| Formula | Case | Method | Remark | Energy of the equally strained crystal that it was cut from relative to the bulk monoclinic (P21/c) phase without strain [meV per cation] |
|---|---|---|---|---|
| T-phase (P42/nmc) ZrO2 (110) film with 6 layers of metal ions and vacuum on both sides | indexed on a 3.6 × 3.6 × 5.2 Å cell, at -3% biaxial strain, bare | PBEsol on r2SCAN+rVV10 geometries | not checked against measurements | 144.4 |
| freestanding (011)-oriented HfO2 thin film 8 cation layers thick, cut from the ferroelectric orthorhombic Pca2_1 phase | polar axis c, at +3% biaxial strain, bare, faces named by its polarization as cut | r2SCAN+rVV10 | not checked against measurements | 113.9 |
| a free-standing (110) film of 6 cation layers cut from tetragonal (P42/nmc) Hf0.5Zr0.5O2 | indexed on a 3.6 × 3.6 × 5.2 Å cell, Hf and Zr in alternate planes, at -3% biaxial strain, bare | PBEsol on r2SCAN+rVV10 geometries | not checked against measurements | 184.4 |